DFT results

| Formula | Symmetry | Case | Functional | Density of states within about 0.4 eV of the Fermi level [states/eV per atom] |
|---|---|---|---|---|
| Rb$_{3}$As$_{2}$ | C2/c | neutral vacant Rb site (14-fold site), 30-site supercell | DFT-r2SCAN | 0.898 |